First-principles data

- cubic Ga$_3$AlP$_4$ [No. 215], Pt incorporated on the Al sublattice (Pt$_{\mathrm{Al}}$), an ordered alloy: DFT-HSE06 (remark: spin-orbit coupling matters here, and is left out; less sure for a partly filled d or f shell; a lower state may be missing) ε(-/2-) − E$_v$ 1.68 eV, E$_c$ − ε(-/2-) 0.61 eV
- initially bare W(110), then modified (added H: 10.6 per nm²), recoil ejection of WH from the surface, kick along the outward normal to the group WH as a whole with ligands that it shared with its neighbours, which has 10 W-W, 2 W-H and 2 H-W bonds to the surface and whose W lies 1.06 Å below the highest atom, 0.85 nm² cell at 0 K: r²SCAN molecular dynamics (remark: this method missed its lab check on differences between elements' cohesive energies; it probably has to squeeze past another atom) threshold recoil energy (at which the W leaves as W) 11.2 eV
- a shorted capacitor of polar (Pca21) Hf0.5Zr0.5O2 (001) between O-ended IrO2(100) electrodes, 8 cation planes thick, ordered alloy, rutile IrO2 strained to fit the film, abrupt single-domain model, polarization counted from cubic fluorite, with 1 O added for each outermost cation at its top interface, polarized toward the top interface: PBEsol on r²SCAN+rVV10 geometries (remark: not checked against measurements; carriers spilled into the film in r2SCAN+rVV10, so barriers and fields reflect a pinned band edge, not the interface) E$_⊥$ in the film (normal to the film plane, negative if opposing P) 7.5 MV/cm
- transition state of the gas-phase silylation Sc(Me-amd)Cp2 + Si2H6 → Sc(SiH3)Cp2 + SiH3N(C(CH3)(NCH3))(CH3), singlet path; Me-amd: N,N'-dimethylacetamidinate: ωB97X-D3(BJ) incipient Si–N bond distance 1.79 angstrom, forming-bond Si-N Mayer BO 0.91
- cubic Cu [No. 225], interstitial B paired with Ni substituting for Cu, 108-site supercell, 1.84 Å apart, sharing 4 host neighbours, B beside 5 Cu: DFT-r2SCAN V$_{rel}$(pair) − ΣV_rel(isolated defects) -0.1 Å^3, maximum host-atom displacement 0.16 angstrom, q$_{Bader}$(Ni) -0.10 e, minimum Ni-Cu distance 2.45 angstrom, distance of the nickel atom from its nominal lattice position 0.15 angstrom, q$_{Bader}$(B) -0.19 e
- InP [No. 216], ordered alloy with S substituting for 1 of 8 P atoms, neutral In8P7S cell of symmetry F-43m, in tension along [111], other stresses relaxed: DFT-r2SCAN (remark: on a k-mesh that may miss the band edges) calculated band gap at 12.5% tensile strain (highest occupied to lowest unoccupied level, zero if the solute adds carriers) 0.00 eV, calculated band gap at 13.8% tensile strain (highest occupied to lowest unoccupied level, zero if the solute adds carriers) 0.00 eV, calculated band gap at 14.4% tensile strain (highest occupied to lowest unoccupied level, zero if the solute adds carriers) 0.00 eV, calculated band gap at 14.7% tensile strain (highest occupied to lowest unoccupied level, zero if the solute adds carriers) 0.00 eV, calculated band gap at 15% tensile strain (highest occupied to lowest unoccupied level, zero if the solute adds carriers) 0.00 eV
- Ga atom inserted into amorphous Ru$_{70}$Ta$_{30}$, relaxed from the largest voids, mean over sites: PBEsol on r²SCAN geometries (remark: the same calculation in r2SCAN missed its lab check; a learned potential made the glass; other atoms move most in some hops; single hops understate the barrier to diffusion) smallest single-jump activation barrier 1.55 eV
- amorphous indium gallium oxide with an atomic In:Ga ratio of 1:2, Ga atom (bonded to 4 O; 3.67 Å from the defect) at an O vacancy holding one H (charge -1; as H on metal; the missing O was bonded to 3 Ga; nearest metals Ga at 2.0 Å, Ga at 2.0 Å, Ga at 2.6 Å, In at 3.2 Å and Ga at 3.3 Å): HSE06 on r²SCAN geometries (remark: such values missed their lab check; a learned potential made the glass; metals trap two of the electrons, and in HSE06 such forms are almost never as stable as charge +1) nuclear quadrupole coupling constant C_Q of ⁷¹Ga -19.2 MHz
- hydroxylated α-cristobalite SiO$_2$(101) (single silanols, 4.9 OH/nm²), reaction O-BCl2* + N2H4 → O-BCl(NHNH2)* + HCl (co-reactant's ligand exchange; following O-H* + BCl3 → O-BCl2* + HCl; the grafted B is bonded to one O of the surface), 1.63 nm² cell: r²SCAN+rVV10 calculated energy gap of the unreacted thin slab including surface states 6.60 eV, calculated electronic gap of the thin slab model with its surface states following the reaction and release of any volatile product 5.01 eV
- antipolar Pbca-ZrO$_2$ with 6.25% of the host cations replaced by lanthanum and 1.56% of the oxygen sites left vacant to compensate, clamped to the polar phase's (001) plane at -2% biaxial strain, in its own lowest orientation, one quasi-random Zr30La2O63 cell: DFT-PBEsol (remark: not checked against measurements) total energy relative to the ferroelectric orthorhombic (Pca2_1) film -31.1 meV per formula unit
- AlN (10$\bar{1}$0) facet with one Al–NH$_2$ bond per top Al and one N–H bond per top N, reaction N-AlEt2* + NH2 → N-AlEt(CH2CH2)* + NH3 (hydrogen abstraction by a radical; following N-H* + AlEt3 → N-AlEt2* + C2H6; the grafted Al is bonded to one N and one NH2 of the surface), 0.93 nm² cell: transition-state theory on r²SCAN+rVV10 (remark: not checked against measurements) decadic logarithm of the unimolecular rate constant (s⁻¹) for reaction of the adsorbed complex at 300 °C 11.2, decadic logarithm of the unimolecular rate constant (s⁻¹) for reaction of the adsorbed complex at 400 °C 11.5
- amorphous Ga-Zn oxide (Ga:Zn = 5:1), O atom (bonded to 2 Ga and 1 Zn; 3.78 Å from the defect) at interstitial H (charge -1; as a hydroxyl; nearest metals Ga at 2.5 Å, Ga at 2.5 Å, Ga at 2.5 Å, Zn at 2.6 Å and Ga at 3.2 Å): DFT-r2SCAN (remark: such values missed their lab check; a learned potential made the glass; metals trap two of the electrons; the sign means little, as η is near 1) ¹⁷O C_Q -4.39 MHz, electric field gradient asymmetry parameter 0.95
- non-crystalline Ta$_2$O$_5$, reaction Ta-O + HBr → Ta-Br + H-O of one molecule with one Ta-O bond, at one 1.9 Å bond picked as typical, with the attacked Ta bonded to 6 O, and the leaving O to 3 Ta at angles of 125° and 140° to the bond: PBE0-D3(BJ) on r²SCAN+rVV10 geometries (remark: a learned potential made the glass; the molecule splits at another bond first; the attacked bond doesn't fully break) calculated band gap E$_g$ of the simulation cell (Γ point, product) 5.09 eV
- the gas-phase abstraction Co(tmeda)Cl2 + NH2 → Co(CH3N(CH3)CH2CHN(CH3)CH3)Cl2 + NH3, tmeda: tetramethylethylenediamine: transition-state theory with Eckart tunneling on ωB97M-V//ωB97X-D3(BJ) (remark: not checked against measurements; spin-contaminated) log₁₀ of the second-order rate constant (cm³ molecule⁻¹ s⁻¹) in the infinite-pressure limit at 100 °C -14.6, log₁₀ of the second-order rate constant (cm³ molecule⁻¹ s⁻¹) in the infinite-pressure limit at 200 °C -14.4, log₁₀ of the second-order rate constant (cm³ molecule⁻¹ s⁻¹) in the infinite-pressure limit at 300 °C -14.2, log₁₀ of the second-order rate constant (cm³ molecule⁻¹ s⁻¹) in the infinite-pressure limit at 400 °C -14.1
- gaseous BMe3(thf), name: trimethyl(tetrahydrofuran)boron: ωB97M-V//ωB97X-D3(BJ) energy change on structural relaxation of the cation after vertical ionization -1.39 eV
- first transition state in the aqueous oxidation of the Si-Ge bond of SiH3-GeH3 (a cluster model of SiGe) by H2O2 with NH3, 3 further explicit waters, etchant at 1 mol/L, its parts already together, multistep oxidation; at this point: Si-O forms: B3LYP-D4/C-PCM Si–Ge distance to the leaving group 2.393 angstrom, modulus of the imaginary frequency ω$_i$ 81 cm^-1, Si···O distance for the bond being formed 2.319 angstrom, angle between the forming bond and the leaving-group bond 80 deg
- amorphous indium gallium oxide with an atomic In:Ga ratio of 3:1, O atom (bonded to 3 In and 1 Ga; 3.00 Å from the defect) at an O vacancy holding one H (charge +1; as H on metal; the missing O was bonded to 4 In; nearest metals In at 2.2 Å, In at 2.4 Å, In at 2.6 Å, In at 2.7 Å and Ga at 2.9 Å): DFT-r2SCAN (remark: not checked against measurements; a learned potential made the glass; without the cell's charged background, about 0.2 eV higher per unit of positive charge; with the core hole its sign may differ) O 1s XPS binding energy shift (initial-state approximation) referenced to the mean of all O sites in the defect-free film 0.05 eV, ΔE$_B$(O 1s, initial state) with respect to the same site in the defect-free cell 0.26 eV
- 2H-CdS (P6₃mc) with Cl substituting for 1.39% of the S, 2.8×10²⁰ cm⁻³, periodic array of neutral dopants, at the undoped r2SCAN+rVV10 lattice, no spin-orbit coupling: LAK on r²SCAN geometries (remark: not checked against measurements) calculated host bandgap before doping 2.002 eV
- alpha-Al2O3 [R-3c], Ge on Al's site next to Si on Al's site, charge -1, spin 1/2, about C3 symmetry, nucleus: Al with 6 O at 1.87 to 2.07 Å, 2.87 Å from the atom with the most spin: DD-PBE0 on HSE06 geometries (remark: this charge is never the stable one) ²⁷Al C$_Q$ 3.85 MHz, site spin magnetisation (Voronoi-cell integration) 0.064 electrons
- diffusion of the pair of substitutional Ag and a vacancy on Ru sites along the Σ3 (111)[1$\bar{1}$0] symmetric tilt grain boundary in CsCl-type RuAl: DFT-r2SCAN (remark: not checked against measurements) migration barrier along [1$\bar{1}$0] 3.30 eV, migration barrier along [11$\bar{2}$] 3.30 eV, excess migration barrier over bulk for the easiest direction 1.04 eV, migration barrier in the easiest direction minus the bulk's, plus the segregation energy -0.12 eV
- MoN [Pnma], O migration by the interstitial mechanism, at rest O takes a site of N and pushes that atom out, in the fastest direction, along [010]: PBEsol + harmonic transition-state theory on rescaled r²SCAN geometries and vibrations (remark: not checked against measurements; the lowest interstitial has a host atom off its site, which may take a high barrier to reach; in the undisturbed crystal it would dissolve less, bind to vacancies much more strongly and perhaps move faster; the small cell strains the saddle, raising its energy; one saddle of the network is mostly a move of host atoms, with an assumed prefactor; one hop wasn't confirmed by a DFT saddle, so a barrier may be higher; a lower path may have been missed; most of the impurity would be trapped at vacancies, so a measured diffusivity would be lower; reaching this path from the most stable site may cost more) log10 of the diffusion coefficient in m²/s at 100 °C -42.9, log10 of the diffusion coefficient in m²/s at 400 °C -27.1, log10 of the diffusion coefficient in m²/s at 800 °C -19.7, effective activation energy of diffusivity, −k$_B$ d(ln D)/d(1/T), at 400 °C 2.64 eV, log₁₀[D₀/(m² s⁻¹)] at 400 °C -7.3
- α-Ga2O3 [R-3c], interstitial Au: r²SCAN with HSE06 band edges (remark: a lower state may be missing; an unsure finite-size correction; a charge may not be stable; the guest may have taken a host atom's site) ZPL (h⁺ capture at q = +2) 2.36 eV, Franck-Condon shift d$_{FC}$ for capture of a hole by a center of charge +2 1.01 eV, mean phonon energy E$_{ph}$ for capture of a hole by the +2 charge state 52 meV, lower limit on the Huang–Rhys factor for hole capture by a center of charge +2 19.3, classical activation energy for non-radiative capture of a hole by the defect with charge +2 0.45 eV, emission bandwidth at room temperature for hole capture by a center of charge +2 0.62 eV
- oxygen vacancy near the interface of (0001)-oriented GaN with HfO$_2$, 3.3 Å into the amorphous HfO2 from interface 1, the Ga face, (0001), of GaN against HfO2, at a site bonded to 4 Hf: DFT-HSE06 (remark: one site in one model; one charge is only metastable; the defect moves or rebonds away from this site; a lower structure may be missing; this method missed its lab check; includes rebonding) E$_T$,vert(+1→+2) − E$_V$(GaN) 1.49 eV, ΔQ between the relaxed geometries of charge states +2 and +1 27.1 amu^½ Å
- monoclinic HfO$_2$ [No. 14], Mg incorporated on the Hf sublattice neighboring Nb incorporated on the Hf sublattice (Mg$_{\mathrm{Hf}}$–Nb$_{\mathrm{Hf}}$), charge 0, spin 1/2, about C1 symmetry, nucleus: Mg with 6 O at 2.10 to 2.23 Å, part of the defect, 2.17 Å from the atom with the most spin: PBEsol on HSE06 geometries (remark: this charge is never the stable one) ²⁵Mg nuclear quadrupole coupling constant -4.37 MHz, site spin magnetisation (Voronoi-cell integration) -0.003 electrons
- splitting of surface-bound SiIOCH$_3$ into surface-bound CH$_3$O and SiI on the Si-terminated (210) face of HfSi (b shortest, a longest): optB88-vdW//rev-vdW-DF2 (remark: the same calculation in rev-vdW-DF2 missed its lab check) forward barrier E$_a$,fwd, referenced to the adsorbed reactant 0.54 eV
- bare Cu2O(111), C atom (bonded to 3 C and Ru; one of 2 alike) of intact adsorbed Ru(EtCp)2, coverage 0.81 per nm²: r²SCAN+rVV10 (remark: another termination may be more stable; the surface is metastable, as it has a lower form) shortest C–C bond 1.43 angstrom, longest C-C bond distance 1.50 angstrom, bonded C–Ru distance 2.18 angstrom, height above the topmost non-hydrogen atom of the adsorbate-free surface 4.5 angstrom
- the reaction Ru(CH2CHCHCH2)(PhEt)* → Ru(cyclo[C(CH2CH2)CHCHCHCHCH])(CH2CHCHCH2)* + H* on Ru(10-15) precovered with 11.8 H per nm², 1.69 nm² cell, PhEt: ethylbenzene: rev-vdW-DF2 (remark: this method missed its lab check on clean surfaces' barriers; an adsorbate's ring lies on the surface, and has nearly left its metal) forward barrier E$_a$,fwd, referenced to the adsorbed reactant 1.16 eV
- gaseous Mo(NtBu)2Br, name: bromobis(tert-butylimido)molybdenum: binary-encounter-Bethe (BEB) theory on G0W0 levels//ωB97X-D3(BJ) (remark: not checked against measurements) electron-impact TICS at 8 eV 0.00144 Å², electron-impact TICS at 10 eV 0.442 Å², electron-impact TICS at 12 eV 2.03 Å², electron-impact TICS at 15 eV 6.25 Å², electron-impact TICS at 20 eV 14.8 Å², electron-impact TICS at 30 eV 26.6 Å²
- β-Si$_3$N$_4$, Al incorporated on the Si sublattice neighboring C incorporated on the Si sublattice (Al$_{\mathrm{Si}}$–C$_{\mathrm{Si}}$), in its lowest form at each charge: DD-r²SCAN (remark: not checked against measurements) lowest principal value of the force dipole tensor at defect charge q = -1, Fermi level at the top of the valence band (positive when it dilates the crystal) -12.3 eV, second-largest principal value of the elastic dipole tensor P$_{ij}$ at q = -1 with the Fermi level at the valence band edge (positive sign for expansion) -9.7 eV, largest principal elastic dipole component, q = -1, Fermi level referenced to and set at the VBM (positive sign for lattice dilation) -9.6 eV
- amorphous 3:2:1 indium-gallium-zinc oxide, Ga atom (bonded to 5 O; 3.38 Å from the defect) at an O vacancy (charge +2; the missing O was bonded to 3 In and 1 Zn; nearest metals In at 2.3 Å, In at 2.3 Å, Zn at 2.5 Å, In at 2.5 Å and Ga at 3.4 Å): DFT-r2SCAN (remark: such values missed their lab check; a learned potential made the glass; includes a lasting rearrangement of the glass) nuclear quadrupole coupling constant C_Q of ⁷¹Ga -12.9 MHz, electric field gradient asymmetry parameter 0.80
- vacant N site near the junction of Si$_4$O$_5$N$_2$ with the (001) surface of Si, 1.7 Å into the amorphous Si4O5N2 from interface 1, at a site bonded to 3 Si, Fermi level at the VBM of Si, against N2 molecules: DFT-HSE06 (remark: one site in one model; the carrier is trapped on other atoms nearby; its rebonding leaves an atom further out short of a bond; not checked against measurements) E^f (q = 0) 4.27 eV
- HfZrO4 [Pc], Al on Hf's site next to La on Zr's site, polar orthorhombic phase, Hf and Zr in alternate (001) planes, charge -1, spin 1/2, about C1 symmetry, nucleus: O with 1 Al at 1.87 Å, 1 O at 2.11 Å, 1 Zr at 2.14 Å and 1 La at 2.50 Å, with the most spin: DFT-HSE06 (remark: this charge is never the stable one) p contribution to the site's PAW-sphere spin magnetisation 0.418 electrons